First-principles data

| compound | space group | case | theory | result |
|---|---|---|---|---|
| LiUO3Br | Imma | - | r2SCAN+D4 | computed energy band gap 1.67 eV |
| CuAl3P2Se2 | P-4m2 | - | DFT (r2SCAN) | mass density 3.60 g/cm³; energy relative to the most stable decomposition products 6 meV per atom; cohesive energy per atom 4.06 eV atom⁻¹ |
| NaGa5S8 | Cmc21 | - | r2SCAN+rVV10 | elastic shear modulus 16 GPa; modulus of elasticity 43 GPa |
| CeGaO3 | Pnma | H interstitial defect | r2SCAN+U | volume occupied by a single inserted H atom 2.1 Å^3; change in total magnetic moment of the cell on adding one H atom -4.92 μB |
| ThZr2N4 | Cmcm | - | DFT (r2SCAN) | mass density 8.21 g/cm³; cohesive energy per atom 7.06 eV atom⁻¹; D(E_F) 0.016 per eV per atom |
| SrCu2Al2(213) | I4/mmm | - | DFT (r2SCAN) | WF 3.57 eV |
| NaCu3Sn2O6 | C2/m | - | the study of doping limits (r2SCAN, against HSE06's band edges) | E_F − E_V at the p-type doping limit -0.31 eV; n-type doping limit (E_CBM − E_F) -0.16 eV |
| Sr8Cu4(AsO4)7(CO3)F | Pm | - | r2SCAN+U | V/N 15.1 Å3/atom |
| Li24NiZn7P4(0001) | P3m1 | nonmagnetic calculation | DFT-PBEsol | surface energy γ 0.65 J/m2 |
| CaAl3(041) | Cmcm | - | DFT (r2SCAN) | surface energy γ 0.78 J/m2 |
| ScHf2ZrN5 | Cmcm | - | DFT (r2SCAN) | bulk modulus K 231 GPa |
| Ca2La2NiO7 | Pc | - | HSEsol | computed smallest direct gap 3.15 eV; computed band-gap energy (incl. SOC) 3.12 eV; mass density 5.87 g/cm³; energy relative to the most stable decomposition products 36 meV per atom |
| Co3Ni3GeP2 | P-62m | (20-21) surface, no spin | DFT (LDA) | surface energy γ 2.14 J/m2 |
| LiBiSe2 | R-3m | - | HSE06 with spin-orbit coupling | computed energy band gap 0.76 eV |
| Hf2MnIr | Fm-3m | - | DFT (r2SCAN) | elastic shear modulus 103 GPa; modulus of elasticity 263 GPa |
| V2Pt | Cmcm | face: (1 3 1) | a learned potential, on slabs that it relaxed and DFT didn't | weighted surface energy ⟨γ⟩ from the Wulff construction (slabs optimised with an ML potential, not with DFT) 2.83 J/m2; Wulff area fraction of the main facet family from slabs relaxed with a machine-learning potential but not with DFT 24 %; flatness of the Wulff construction from slabs optimized with a machine-learned interatomic potential and not with DFT 1.02; equilibrium morphology elongation (slabs optimised with an ML potential, not with DFT) 1.13; equilibrium morphology sphericity (slabs optimised by ML potential, not by DFT) 0.97; relative area of the {131} form in the equilibrium morphology (slabs optimised with a machine-learning force field, not by DFT) 24 % |